First-principles data

chalcopyrite AgGaS2 (space group I-42d), +1.5% uniaxial strain along [001], other dimensions held by DFT (PBEsol) -> E(ε) − E(0) 1.245 meV atom⁻¹, σ_uniaxial (tensile > 0) 1.261 GPa
cubic InPd3 (space group Pm-3m), uniaxially strained by +2% along [001] by PET-OMAD-S (machine-learned potential) -> E(ε) − E(0) 1.135 meV atom⁻¹, σ_uniaxial (tensile > 0) 1.259 GPa
Al2PAs (space group P-4m2), -3% biaxial strain in the (110) plane by r2SCAN meta-GGA -> E(ε) − E(0) 16.81 meV atom⁻¹, average of the two in-plane principal stresses (tension taken as positive) -4.281 GPa
monoclinic silica (SiO2) (space group P2_1/c), +1.5% biaxial (100) strain at constant perpendicular cell length by MACE-MPA-0 (machine-learned potential) -> E(ε) − E(0) 1.436 meV atom⁻¹, average of the two in-plane principal stresses (tension taken as positive) 0.966 GPa
B20 nickel monosilicide (space group P2_13), uniaxially strained by -2.4% along [001] by PET-MAD-S 1.6 (machine-learned potential) -> E(ε) − E(0) -0.119 meV atom⁻¹, σ_uniaxial (tensile > 0) 0.450 GPa
kesterite copper zinc germanium sulfide, biaxial ε∥ = +2%, (100) plane by r2SCAN meta-GGA -> E(ε) − E(0) 4.604 meV atom⁻¹, average of the two in-plane principal stresses (tension taken as positive) 1.961 GPa
orthorhombic SnGa2Sr3Si (space group Imm2), [001]–[100] shear strain: +2.25% by PET-OMAD-S (machine-learned potential) -> E(ε) − E(0) 1.154 meV atom⁻¹, shear stress τ 0.567 GPa
rhombohedral Au3Na2KSbP (space group R3m), biaxial ε∥ = -0.8%, (0001) plane by DFT (PBEsol) -> E(ε) − E(0) 0.510 meV atom⁻¹, average of the two in-plane principal stresses (tension taken as positive) -0.440 GPa
tetragonal InFrO2 (space group I-42d), uniaxially strained by +1% along [100] by DFT (PBEsol) -> E(ε) − E(0) 0.385 meV atom⁻¹, σ_uniaxial (tensile > 0) 0.624 GPa
In6NP4As (space group R3), -2% biaxial strain in the (0001) plane by r2SCAN meta-GGA -> E(ε) − E(0) 9.525 meV atom⁻¹, average of the two in-plane principal stresses (tension taken as positive) -3.253 GPa
orthorhombic AlGa3PAs3 (space group Pmm2), biaxial ε∥ = +0.5%, (001) plane by DFT (PBEsol) -> E(ε) − E(0) 0.403 meV atom⁻¹, average of the two in-plane principal stresses (tension taken as positive) 0.583 GPa
hexagonal Mo3WS8 (space group P-6m2), [1-100]–[0001] shear strain: +2.25% by r2SCAN+D3(BJ) -> E(ε) − E(0) 0.468 meV atom⁻¹, shear stress τ 0.365 GPa
orthorhombic K2Rb2SeS (space group Pmn2_1), biaxial ε∥ = +0.5%, (010) plane by r2SCAN meta-GGA -> E(ε) − E(0) 0.199 meV atom⁻¹, average of the two in-plane principal stresses (tension taken as positive) 0.186 GPa
cubic spinel zinc gallate, uniaxially strained by -1.5% along [110] by r2SCAN meta-GGA -> E(ε) − E(0) 1.779 meV atom⁻¹, σ_uniaxial (tensile > 0) -3.697 GPa
tetragonal Al2GaInN4 (space group I-42m), biaxial ε∥ = -1.2%, (001) plane by DFT (PBEsol) -> E(ε) − E(0) 2.641 meV atom⁻¹, average of the two in-plane principal stresses (tension taken as positive) -2.848 GPa
monoclinic InPt2F8 (space group C2/m), biaxial ε∥ = +3%, (010) plane by PET-OMat-S (machine-learned potential) -> E(ε) − E(0) 7.508 meV atom⁻¹, average of the two in-plane principal stresses (tension taken as positive) 2.250 GPa
cubic In4AsP3 (space group Pm-3m), uniaxially strained by +1% along [110] by HSE06 hybrid DFT -> E(ε) − E(0) 0.473 meV atom⁻¹, σ_uniaxial (tensile > 0) 0.824 GPa
orthorhombic In2Al2PAsSb2 (space group Fmm2), uniaxially strained by +1% along [100] by DFT (PBEsol) -> E(ε) − E(0) 0.665 meV atom⁻¹, σ_uniaxial (tensile > 0) 0.766 GPa
Cd3Zn2Se2Te3 (space group R3m), +1.5% biaxial strain in the (0001) plane, other dimensions held by PET-OMat-S (machine-learned potential) -> E(ε) − E(0) 4.004 meV atom⁻¹, average of the two in-plane principal stresses (tension taken as positive) 1.335 GPa
GaGeO3 (space group P-31m), -1.2% uniaxial strain along [11-20] by SevenNet-0 (machine-learned potential) -> E(ε) − E(0) 0.972 meV atom⁻¹, σ_uniaxial (tensile > 0) -1.997 GPa
rhombohedral CdPb4STe4 (space group R-3m), biaxial ε∥ = +1.6%, (0001) plane by DFT (PBEsol) -> E(ε) − E(0) 3.088 meV atom⁻¹, average of the two in-plane principal stresses (tension taken as positive) 1.003 GPa
tetragonal HfTe (space group I4_1md), [110]–[001] shear strain: +6.75% by HSE12s -> E(ε) − E(0) 18.04 meV atom⁻¹, shear stress τ 3.821 GPa
rhombohedral LaFClI (space group R3m), biaxial ε∥ = -1.5%, (0001) plane by r2SCAN+D3(BJ) -> E(ε) − E(0) 5.185 meV atom⁻¹, average of the two in-plane principal stresses (tension taken as positive) -2.047 GPa
tetragonal SnSi3 (space group P-4m2), uniaxially strained by +3% along [100] by GFN1-xTB (tight binding) -> E(ε) − E(0) 5.594 meV atom⁻¹, σ_uniaxial (tensile > 0) 2.561 GPa